When wurtzite AlAs is calculated with r2SCAN meta-GGA, the computed minimum vertical band gap is 2.287 eV. Experiment gives AlAs (F-43m) a smallest direct gap of 2.9 eV (300 K).